Computed values

ferroelectric o-phase (Pca21) Hf₀.₅Zr₀.₅O₂ (001) layer between two grounded W (110) contacts, 8 cation planes thick, ordered alloy, at -1% biaxial strain, bcc W strained to fit the film, abrupt single-domain model, polarization counted from cubic fluorite, at the interface that the polarization points away from by r2SCAN+rVV10 (remark: not checked against measurements) -> areal density of O(film)–W(electrode) contacts 19.3 per nm², shortest O(film)–W(electrode) distance 2.07 Å, average O(film)–W(electrode) contact distance 2.17 Å, areal density of Zr(film)–W(electrode) contacts 14.2 per nm², shortest Zr(film)–W(electrode) distance 2.95 Å, average Zr(film)–W(electrode) contact distance 3.42 Å